Calculated properties

compound & case & functional & remark & result \\
\hline
reaction AlH(Me-amd)* → Al(Me-amd)* + H* on Ni(111) & Me-amd: N,N'-dimethylacetamidinate & RPBE//rev-vdW-DF2 & this method puts whole depositions too far uphill & ΔE of reaction with adsorbates at infinite separation -1.69 eV \\
the reaction AlH(Cp)* → Al(Cp)* + H* on Al-terminated Ni2Al3(10-11) & - & optB88-vdW//rev-vdW-DF2 & this method puts whole depositions too far uphill & ΔE of reaction with adsorbates at infinite separation 0.00 eV \\
the reaction Hf(NH3)Cl4* → HfCl4* + NH3* on Hf/N-terminated HfN(100) & - & rev-vdW-DF2 & this method puts whole depositions too far uphill & ΔE of reaction with adsorbates at infinite separation 0.10 eV \\
a-InGaZnO4 & reaction Zn-O + H2S → Zn-SH + H-O of one molecule with one Zn-O bond, one representative bond, r = 2.01 Å, attacked atom Zn (neighbors O ×4), leaving atom O (neighbors Zn ×2, In ×2, angles to the bond 107°/118°/127°) & PBE0-D3(BJ) on r2SCAN+rVV10 geometries & the same calculation in r2SCAN+rVV10 missed its lab check on reaction energies; a learned potential made the glass; other bonds change too; the search is unsure in glasses with a metal; the molecule falls apart with no barrier & product-state energy with the free molecule plus empty glass as the zero of energy (negative = more stable) 1.77 eV \\
a-In2O3 & reaction In-O + H2S → In-SH + H-O of one molecule with one In-O bond, one 2.32 Å In–O bond selected for low product energy, attacked In with 5 O neighbours, leaving O with 4 In neighbours at 90°, 105° and 135° to the bond & r2SCAN+rVV10 & this method missed its lab check on reaction energies; a learned potential made the glass; other bonds change too; the search is unsure in glasses with a metal; the molecule falls apart with no barrier; includes a lasting rearrangement of the glass & product-state energy with the free molecule plus empty glass as the zero of energy (negative = more stable) 0.82 eV \\
SiCl4* → SiCl3* + Cl* on N-precovered, Si-terminated Mo3Si(110) (11.8 N/nm²) & supercell area of 1.35 nm² & optB88-vdW//rev-vdW-DF2 & not checked against measurements; the surface itself rearranges; the layer rearranges into a lower form than its reference; the layer rearranges into a higher form than its reference, and a lower one may exist; the layer has a lower arrangement that the search missed; may include a further rebuilding of the surface & ΔE of reaction with adsorbates at infinite separation -1.81 eV \\
dissociation of adsorbed cyclo[CH(SiI)CHCHCHCH] into adsorbed cyclo[CH(Si)CHCHCHCH] and adsorbed I on the Si-terminated ZrSi2(021) slab (axis convention c < a < b) & - & rev-vdW-DF2 & not checked against measurements & ΔE of reaction with adsorbates at infinite separation -0.92 eV \\
reaction AlCpCl* → Al(Cp)* + Cl* on Al/Cu-terminated η2-CuAl(001) (axes b < c < a) & - & rev-vdW-DF2 & this method puts whole depositions too far uphill & ΔE of reaction with adsorbates at infinite separation 0.08 eV \\
SiI3CH2CHCH2(ads) → SiI2CH2CHCH2(ads) + I(ads) on NiSi(010) (Ni/Si termination, b < a < c) & - & RPBE//rev-vdW-DF2 & not checked against measurements & ΔE of reaction with adsorbates at infinite separation -1.40 eV \\
Al(acac)(CH3)(ads) → Al(acac)(ads) + CH3(ads) on Pt(111) & acac: acetylacetonate & rev-vdW-DF2 & this method puts whole depositions too far uphill & ΔE of reaction with adsorbates at infinite separation -0.32 eV \\
H-terminated Si(110) (one H per surface Si atom) & etch step (*Si)(*SiH)2Si• + HF(g) → (*Si)(*SiH)2SiF + H(g) (the dangling bond taking F from HF), cell area 1.25 nm² & HSE06-D3(BJ)//r2SCAN+rVV10 & not checked against measurements & ΣE(isolated products) − ΣE(isolated reactants) 0.26 eV \\
decomposition of adsorbed SiF2N(CH3)2 to adsorbed N(CH3)2 and adsorbed SiF2 on Co/Si-terminated CoSi2(110) & - & optB88-vdW//rev-vdW-DF2 & not checked against measurements & ΔE of reaction with adsorbates at infinite separation 0.19 eV \\
reaction IrO(Cp)* → IrO* + (Cp)* on Ir(100) & - & rev-vdW-DF2 & this method puts whole depositions too far uphill; an adsorbate's ring lies on the surface, and has nearly left its metal & ΔE of reaction with adsorbates at infinite separation -1.33 eV \\
Si0.5Ge0.5(100)-(2×1), with one F on each dimer atom & etch step (*Si)SiF3 + *Ge-F → *Si-*Ge + SiF4(g), where the two that stay were already bonded before the step (SiF4 leaving, with a neighbour's F; once the site has reacted with 2 F2), at the Si that starts bonded to F at 1.56, F at 1.58, F at 1.60 and Si at 2.33 Å, whose 2.33 Å bond breaks, 1.22 nm² cell & r2SCAN+rVV10 & this method missed its lab check on desorption; may include the relief of strain in an etched pit; one random arrangement of the alloy & reaction energy (products separated) -0.02 eV \\
CH3C(O)CHC(CH2)O_ad → CH2C(O)CHC(CH2)O_ad + H_ad on the (010) facet of ScSi terminated by both Sc and Si (axis lengths c < a < b) & - & rev-vdW-DF2 & not checked against measurements & ΔE of reaction with adsorbates at infinite separation -0.09 eV \\
dissociation of SiH4* into SiH3* and H* on the Si-terminated TaSi2(10-12) surface precovered with 11.8 Si atoms/nm² & supercell area of 1.53 nm² & optB88-vdW//rev-vdW-DF2 & not checked against measurements & ΔE of reaction with adsorbates at infinite separation -1.07 eV \\
amorphous Si3N4 with 4.3 NH2 and 4.3 NH per nm² & etch step (*N)2Si(OH)2 + H2O(g) + H2O(g) → (*N)Si(OH)3 + *NH + H2O(g) (H2O breaking the Si-N back bond, with a second H2O as the proton's relay; once the site has reacted with 1 H2O), at the Si that starts bonded to O at 1.65, O at 1.66, N at 1.74 and N at 1.74 Å, whose 1.74 Å bond breaks, 1.16 nm² cell & RPBE//r2SCAN+rVV10 & not checked against measurements; its edge-sharing tetrahedra may be unusually reactive; one patch of a glass that a learned potential made; one site of one small amorphous model; the surface is metastable, as it has a lower form & ΣE(isolated products) − ΣE(isolated reactants) 0.15 eV; adsorbed product complex energy with respect to the isolated reactants 0.13 eV \\
the reaction O2* → 2 O* on Ru(10-15) precovered with 1.2 dmbd per nm² & 1.69 nm² cell, dmbd: 2,3-dimethylbutadiene & optB88-vdW//rev-vdW-DF2 & not checked against measurements; an adsorbed state may be short-lived; it may split as it lands & ΔE of reaction with adsorbates at infinite separation -3.66 eV \\
otherwise H-covered Ge(001) with a (2×1) reconstruction & reaction H* + Br* → HBr(g) (recombinative desorption) at the two atoms of one dimer (Ge-H and Sn-Br), 2.56 nm² supercell & HSE06-D3(BJ)//r2SCAN+rVV10 with a ωB97M-V cluster correction & not checked against measurements & overall reaction energy, products separated 2.24 eV; reaction energy to the adsorbed products, before desorption 1.86 eV; energy cost of desorbing the gaseous product from the surface 0.38 eV \\
amorphous SiO2 surface bearing 4.1 OH groups per nm² & reaction O-H* + O-Fe(iPr-amd)* → (O)2Fe* + HiPr-amd (later ligand exchange; following O-H* + Fe(iPr-amd)2 → O-Fe(iPr-amd)* + HiPr-amd; the grafted Fe is bonded to one O of the surface; iPr-amd = N,N'-diisopropylacetamidinato), 1.45 nm² supercell & RPBE//r2SCAN+rVV10 & not checked against measurements; may be largely strain; one patch of a glass that a learned potential made & overall reaction energy, products separated 0.31 eV; reaction energy to the adsorbed products, before desorption -0.34 eV; energy cost of desorbing the gaseous product from the surface 0.65 eV \\
otherwise clean AlAs(110) & reaction CH3* + H* → CH4(g) (recombinative desorption) at two top atoms that face each other across a trough (Al-CH3 and As-H), cell area 1.36 nm² & r2SCAN+rVV10 & not checked against measurements & energy of the separated products relative to the initial state -0.38 eV; reaction energy to the adsorbed products, before desorption -0.58 eV; ΔE for desorption of the volatile product 0.20 eV \\
the reaction SiHCl* → SiH* + Cl* on Rh(100) & - & RPBE//rev-vdW-DF2 & not checked against measurements & ΔE of reaction with adsorbates at infinite separation -1.14 eV \\
cleavage of hydrogen from surface-bound CH3N(CH3)CH2CH2NCH3, with CH3N(CH3)CH2CH2NCH2 and H both staying adsorbed, on NiAl(100) terminated by aluminum & - & RPBE//rev-vdW-DF2 & not checked against measurements & ΔE of reaction with adsorbates at infinite separation -0.33 eV \\
elementary step Si2H6* → SiH3SiH2* + H* on the Co/Si-terminated CoSi(100) surface precovered by 1.3 iPr-amd nm⁻² & 1.56 nm² cell, iPr-amd: N,N'-diisopropylacetamidinate & optB88-vdW//rev-vdW-DF2 & not checked against measurements; it may split as it lands & ΔE of reaction with adsorbates at infinite separation -0.51 eV \\